Task: estimate the G0W0@ωB97X-D3(BJ)//ωB97X-D3(BJ) result for gaseous CoCl2(OH) (name: dichloro(hydroxo)cobalt) (remark: not checked against measurements).
Answer: binding energy of the occupied level numbered 13 from the HOMO, degenerate sets counted once 13.6 eV, binding energy of the occupied level numbered 14 from the HOMO, degenerate sets counted once 13.9 eV, binding energy of the occupied level numbered 15 from the HOMO, degenerate sets counted once 14.0 eV, binding energy of the occupied level numbered 16 from the HOMO, degenerate sets counted once 15.2 eV, binding energy of the occupied level numbered 17 from the HOMO, degenerate sets counted once 16.2 eV and binding energy of the occupied level numbered 18 from the HOMO, degenerate sets counted once 16.3 eV

Task: estimate the G0W0@ωB97X-D3(BJ)//ωB97X-D3(BJ) result for gaseous WF4(OH) (name: tetrafluoro(hydroxo)tungsten) (remark: not checked against measurements).
Answer: binding energy of the occupied level numbered 13 from the HOMO, degenerate sets counted once 17.7 eV, binding energy of the occupied level numbered 14 from the HOMO, degenerate sets counted once 18.5 eV, binding energy of the occupied level numbered 15 from the HOMO, degenerate sets counted once 18.8 eV, binding energy of the occupied level numbered 16 from the HOMO, degenerate sets counted once 32.4 eV, binding energy of the occupied level numbered 17 from the HOMO, degenerate sets counted once 36.1 eV and binding energy of the occupied level numbered 18 from the HOMO, degenerate sets counted once 37.0 eV

Task: estimate the G0W0@ωB97X-D3(BJ)//ωB97X-D3(BJ) result for gaseous MoCp2Br2 (name: dibromobis(cyclopentadienyl)molybdenum) (remark: not checked against measurements).
Answer: binding energy of the occupied level numbered 13 from the HOMO, degenerate sets counted once 14.6 eV, binding energy of the occupied level numbered 14 from the HOMO, degenerate sets counted once 14.7 eV, binding energy of the occupied level numbered 15 from the HOMO, degenerate sets counted once 14.9 eV, binding energy of the occupied level numbered 16 from the HOMO, degenerate sets counted once 18.3 eV, binding energy of the occupied level numbered 17 from the HOMO, degenerate sets counted once 18.7 eV and binding energy of the occupied level numbered 18 from the HOMO, degenerate sets counted once 19.0 eV

Task: estimate the G0W0@ωB97X-D3(BJ)//ωB97X-D3(BJ) result for gaseous Rh(MeCp) (name: (methylcyclopentadienyl)rhodium) (remark: not checked against measurements).
Answer: binding energy of the occupied level numbered 13 from the HOMO, degenerate sets counted once 13.3 eV, binding energy of the occupied level numbered 14 from the HOMO, degenerate sets counted once 13.6 eV, binding energy of the occupied level numbered 15 from the HOMO, degenerate sets counted once 14.4 eV, binding energy of the occupied level numbered 16 from the HOMO, degenerate sets counted once 14.4 eV, binding energy of the occupied level numbered 17 from the HOMO, degenerate sets counted once 16.5 eV and binding energy of the occupied level numbered 18 from the HOMO, degenerate sets counted once 17.4 eV

Q: What does G0W0@ωB97X-D3(BJ)//ωB97X-D3(BJ) give for gaseous Fe(acac)3 (name: tris(acetylacetonato)iron) (remark: not checked against measurements)?
A: The binding energy of the occupied level numbered 13 from the HOMO, degenerate sets counted once is 12.7 eV, the binding energy of the occupied level numbered 14 from the HOMO, degenerate sets counted once is 12.8 eV, the binding energy of the occupied level numbered 15 from the HOMO, degenerate sets counted once is 12.9 eV, the binding energy of the occupied level numbered 16 from the HOMO, degenerate sets counted once is 13.4 eV, the binding energy of the occupied level numbered 17 from the HOMO, degenerate sets counted once is 13.5 eV and the binding energy of the occupied level numbered 18 from the HOMO, degenerate sets counted once is 14.0 eV.

Q: What does G0W0@ωB97X-D3(BJ)//ωB97X-D3(BJ) give for gaseous WCl5(NiPr2) (name: pentachloro(diisopropylamido)tungsten) (remark: not checked against measurements)?
A: The binding energy of the occupied level numbered 13 from the HOMO, degenerate sets counted once is 14.0 eV, the binding energy of the occupied level numbered 14 from the HOMO, degenerate sets counted once is 14.2 eV, the binding energy of the occupied level numbered 15 from the HOMO, degenerate sets counted once is 14.3 eV, the binding energy of the occupied level numbered 16 from the HOMO, degenerate sets counted once is 14.6 eV, the binding energy of the occupied level numbered 17 from the HOMO, degenerate sets counted once is 14.7 eV and the binding energy of the occupied level numbered 18 from the HOMO, degenerate sets counted once is 15.6 eV.

Task: estimate the G0W0@ωB97X-D3(BJ)//ωB97X-D3(BJ) result for gaseous TiCl4(NCMe) (name: (acetonitrile)tetrachlorotitanium) (remark: not checked against measurements).
Answer: binding energy of the occupied level numbered 13 from the HOMO, degenerate sets counted once 24.8 eV, binding energy of the occupied level numbered 14 from the HOMO, degenerate sets counted once 26.1 eV and binding energy of the occupied level numbered 15 from the HOMO, degenerate sets counted once 30.2 eV

Q: What does G0W0@ωB97X-D3(BJ)//ωB97X-D3(BJ) give for gaseous Cr(CO)5(CNMe) (name: pentacarbonyl(methyl isocyanide)chromium) (remark: not checked against measurements)?
A: The binding energy of the occupied level numbered 13 from the HOMO, degenerate sets counted once is 19.2 eV, the binding energy of the occupied level numbered 14 from the HOMO, degenerate sets counted once is 25.4 eV, the binding energy of the occupied level numbered 15 from the HOMO, degenerate sets counted once is 30.2 eV and the binding energy of the occupied level numbered 16 from the HOMO, degenerate sets counted once is 34.2 eV.

Task: estimate the G0W0@ωB97X-D3(BJ)//ωB97X-D3(BJ) result for gaseous In(OAc)2 (name: bis(acetato)indium) (remark: not checked against measurements).
Answer: binding energy of the occupied level numbered 13 from the HOMO, degenerate sets counted once 16.1 eV, binding energy of the occupied level numbered 14 from the HOMO, degenerate sets counted once 16.4 eV, binding energy of the occupied level numbered 15 from the HOMO, degenerate sets counted once 18.3 eV, binding energy of the occupied level numbered 16 from the HOMO, degenerate sets counted once 18.6 eV, binding energy of the occupied level numbered 17 from the HOMO, degenerate sets counted once 24.2 eV and binding energy of the occupied level numbered 18 from the HOMO, degenerate sets counted once 24.7 eV